First-principles data

Formula  Case  Method  Remark  Log10 of the Eyring rate per bond in s⁻¹ (80 °C, in pure water)  Log10 of the Eyring rate per bond in s⁻¹ (160 °C, in pure water)
water-induced Ti–O bond scission in aqueous Ti(OH)2F-OTi(OH)3 (a molecular model of TiO2)  model with 3 extra explicit waters, bond hydrolysis in pure water  r2SCAN-D4/SMD//B3LYP-D4  this method missed its lab check; the change with temperature is unreliable; the metal has fewer neighbors than in many solids, so may react far more easily than its film; the metal may hold too few waters; ωB97M-V's barriers on metals are below measured ones; forms with a further bridge, which can be much lower, were left out  5.9  6.9